HfS$_2$ (P6$_3$/mmc, No. 194); HSE06; calculated energy gap: 1.88 eV; vs expt.: HfS2 (P-3m1): band gap 1.96 eV (n-type)